Simulation summary

* cubic Y3NpSb4 in Pm-3m, #221: LDA (remark: doubtful: it includes the strain energy of another functional's geometry) enthalpy of formation -0.83 eV/atom
* monoclinic Ti6C3SO in C2, #5: MACE-MPA-0 (machine-learned potential) enthalpy of formation -1.28 eV/atom